Computed values

Mn3MoN4 (P-43m) was studied in r2SCAN, where its net spin moment equals 0.00 μB per atom.
PdPtS2 (R-3) was studied in HSE06, where its net spin moment equals 0.00 μB per atom.